thermal Ir ALD on Ir(100) (Ir(COD)Cp/purge/O2/purge/H2/purge), doses: 10 Pa for 2 s then 100 Pa for 10 s then 100 Pa for 10 s, with 5 s purges, cod: 1,5-cyclooctadiene / a mean-field microkinetic model on r2SCAN+rVV10//rev-vdW-DF2 (worse than guessing on published processes) (remark: this model missed its lab check; the model has no sink for the precursor's carbon, so any that stays limits growth; no sign that the precursor is stable) / highest temperature of the ALD window (scanned from 50 to 400 °C): 400 °C